Computed values

Q: What does SCAN give for LiCuIn<sub>2</sub>TeSe<sub>3</sub> in Cm (remark: doubtful: it includes the strain energy of another functional's geometry)?
A: The mixing energy relative to LiCuIn<sub>2</sub>Te<sub>4</sub> and LiCuIn<sub>2</sub>Se<sub>4</sub> in the I-42m structure is 8.186 meV per atom.